[r²SCAN] melt-quenched amorphous InGaZnO4 (quench rate 270 K/ps), O atom (bonded to 1 In and 2 Ga at 1.84 to 2.24 Å), quenched structure 3, no defects (remark: such values missed their lab check; a learned potential made the glass): quadrupole coupling C_Q of ¹⁷O = 4.10 MHz, field-gradient asymmetry η = 0.13
[r²SCAN] amorphous In-Ga-Zn oxide (In:Ga:Zn = 4:1:1), O atom (bonded to 3 In and 1 Zn; 2.82 Å from the defect) at an O vacancy holding one H (charge -1; as H on metal; the missing O was bonded to 3 In and 1 Ga; nearest metals In at 2.2 Å, In at 2.2 Å, Ga at 2.6 Å, In at 2.9 Å and In at 3.0 Å) (remark: such values missed their lab check; a learned potential made the glass; metals trap two of the electrons, and in HSE06 such forms are almost never as stable as charge +1; includes a lasting rearrangement of the glass): quadrupole coupling C_Q of ¹⁷O = -2.58 MHz, field-gradient asymmetry η = 0.82
[HSE06 on r2SCAN geometries] amorphous Ga2O3, O atom (bonded to 3 Ga; 2.85 Å from the defect) at interstitial H (charge +1; as a hydroxyl; nearest metals Ga at 2.4 Å, Ga at 2.5 Å, Ga at 3.0 Å, Ga at 3.3 Å and Ga at 3.4 Å) (remark: such values missed their lab check; a learned potential made the glass): quadrupole coupling C_Q of ¹⁷O = 6.57 MHz
[HSE06 on r2SCAN geometries] amorphous In-Ga-Zn oxide (In:Ga:Zn = 2:1:1), O atom (bonded to 2 In and 1 Ga at 1.82 to 2.17 Å), defect-free, quenched sample 7 (remark: such values missed their lab check; a learned potential made the glass): quadrupole coupling C_Q of ¹⁷O = 5.08 MHz
[r²SCAN] amorphous oxide of Ga and Zn in the atomic ratio 1:2, O atom (bonded to 1 Ga and 2 Zn; 3.21 Å from the defect) at an O vacancy (charge +2; the missing O was bonded to 4 Zn; nearest metals Zn at 2.1 Å, Zn at 2.4 Å, Zn at 2.5 Å, Zn at 2.9 Å and Ga at 3.0 Å) (remark: such values missed their lab check; a learned potential made the glass; includes a lasting rearrangement of the glass): quadrupole coupling C_Q of ¹⁷O = 4.95 MHz, field-gradient asymmetry η = 0.62
[HSE06 on r2SCAN geometries] amorphous In-Ga-Zn oxide (In:Ga:Zn = 5:1:3), O atom (bonded to 3 In and 1 Zn; 3.23 Å from the defect) at interstitial H (charge -1; as H on metal; nearest metals Zn at 1.7 Å, In at 1.9 Å, In at 2.9 Å, Zn at 3.1 Å and In at 3.5 Å) (remark: such values missed their lab check; a learned potential made the glass; usually not the lowest form at this charge; includes a lasting rearrangement of the glass): quadrupole coupling C_Q of ¹⁷O = 1.29 MHz
[HSE06 on r2SCAN geometries] amorphous indium gallium zinc oxide with an atomic ratio of In:Ga:Zn = 2:1:2, O atom (bonded to 3 In and 1 Zn at 1.98 to 2.27 Å), quenched structure 1, no defects (remark: such values missed their lab check; a learned potential made the glass): quadrupole coupling C_Q of ¹⁷O = 1.28 MHz